{"compound": "wurtzite gallium(III) nitride", "system": "substitutional Li impurity at the Ga site adjacent to a substitutional S impurity at the N site, charge 0, spin 1/2, about Cs symmetry, nucleus: Ga with 4 N at 1.93 to 1.94 Å, 1.94 Å from the atom with the most spin, mean of 2 alike", "method": "DD-PBE0 on HSE06 geometries", "⁶⁹Ga nuclear quadrupole coupling eQV_zz/h [MHz]": 11.2, "spin density integrated over the atom's Voronoi cell [electrons]": -0.006}